Simulation summary

* amorphous InGaZnO4 (cooled at 3 K/ps), O atom (bonded to 1 In, 1 Ga and 1 Zn; to 2 Ga and 1 Zn without the defect; 3.03 Å from the defect) at an O vacancy (charge 0; the missing O was bonded to 1 In, 1 Ga and 1 Zn; nearest metals In at 1.7 Å, Zn at 2.0 Å, Ga at 2.1 Å, Zn at 2.8 Å and Ga at 3.1 Å): r2SCAN meta-GGA (remark: not checked against measurements; a learned potential made the glass; it may ionize in a larger cell; with the core hole its sign may differ) O 1s binding energy shift in the initial-state approximation, relative to the O mean in the pristine film -0.16 eV, O 1s binding energy shift in the initial-state approximation, relative to the same atom without the defect 0.24 eV